First-principles data

DFT-PBE run on Al3InAs4 (space group P-43m), Si substituting for As, 1 in 16 finished: cell length a = 5.839 Å, average bond length at the dopant site (4 nearest neighbors) = 2.481 Å, ΔV/V (per-atom volumes) = 0.051 %
DFT-PBE run on WMoTeS3, 2D sheet finished: average nearest-neighbor distance ⟨dNN⟩ = 2.462 Å, thickness excluding van der Waals radii = 3.517 Å, cell length a = 3.282 Å, lattice constant b = 5.637 Å, average bond length from Te to its 3 closest atoms = 2.739 Å, average bond length from S to its 3 closest atoms = 2.422 Å